tetragonal Rb$_2$MgI$_2$Cl$_2$ (space group I4/mmm, no. 139); AK13; average electron effective mass 0.73 m₀